Crystal  Space group  System  Theory  Remark  Result
Pd2P  Fm-3m  -  vdW-DF3-opt2  doubtful: it includes the strain energy of another functional's geometry  energy of formation -0.38 eV per atom
SrAu2Al2  P4/nmm, #129  (100)-oriented surface, film thickness 4.4 Å  N12  -  calculated band gap 0.00 eV